Computed values

According to HSE06, BaO4Sn3 (space group P-62c) has an a of 7.710 angstrom and a lattice parameter c of 6.072 angstrom.
According to r²SCAN, the Se(O) defect in γ-Mg2O4Si (1 out of 16) has an a of 8.277 angstrom, a mean separation between the doped site and its nearest neighbour (NN) of 2.126 angstrom and a ΔV_atom/V_atom of 8.142 %.